Simulation summary

- amorphous SiO2 with 4.1 OH per nm², carrying the product of O-H* + MoOCl4 → O-MoOCl3* + HCl, reaction MoOCl3* + H2 → MoHOCl2* + HCl, 1.45 nm² cell, gas at 10 Pa: transition-state theory on ωB97M-V//r²SCAN+rVV10 (remark: not checked against measurements; one patch of a glass that a learned potential made; the slab has a lower form) Arrhenius Ea of the reaction from the adsorbed state at 250 °C 1.22 eV, common logarithm of the forward reaction rate coefficient (per second, from the adsorbed state) at 250 °C -2.8, log10(k_rev/s⁻¹) at 250 °C 4.0, Ea,des of the gaseous product at 250 °C (Arrhenius) 0.30 eV, log10 of the desorption rate constant of the gaseous product in s⁻¹ at 250 °C 11.8, log10 of the reactive sticking coefficient at 250 °C -14.7